First-principles data

Q: What does BEEF-vdW give for Fe6Co (I4/mmm)?
A: The theoretical band gap is 0.00 eV.

Q: What does DFT-PBEsol give for a (010)-oriented film of WIrRh (film thickness ~9 Å, plane indexed on the ordered lattice)?
A: The theoretical band gap is 0.00 eV.

Task: estimate the HISS result for Pt5Au (#123).
Answer: theoretical band gap 0.00 eV

When bulk TiO2 (anatase, I41/amd) is measured, the band gap is 3.2 eV (bulk value).
Q: What does r2SCAN+D3(BJ)-ATM give for a (101) slab of anatase (titanium(IV) oxide) (3.5 Å slab)?
A: The theoretical band gap is 3.52 eV.

Q: What does GW (G0W0@PBEsol) give for a (010) slab of YMoN3 (#26) (11.8 Å slab)?
A: The theoretical band gap is 2.28 eV.

Task: estimate the DFT (r2SCAN) result for a (11-20) slab of SrMg2Rh (#160) (4.6 Å slab).
Answer: theoretical band gap 0.00 eV

Task: estimate the HSE12 result for Pt5Al (#189).
Answer: theoretical band gap 0.00 eV

Task: estimate the DFT-PBEsol result for the (110) surface of MgZrZn2 (P4/mmm) (4.4 Å film).
Answer: theoretical band gap 0.00 eV